First-principles data

PdSiSr [P2$_1$3]
functional: r2SCAN
density: 5.30 g/cm^3
decomposition energy ΔE$_d$ (compound minus competing phases): -59 meV/atom
cohesion energy: 4.33 eV atom⁻¹
density of states at the Fermi energy: 0.20 per eV per atom

CaMgZr2N4 [P2/m]
functional: r2SCAN
density: 5.04 g/cm^3
decomposition energy ΔE$_d$ (compound minus competing phases): 42 meV/atom
cohesion energy: 5.94 eV atom⁻¹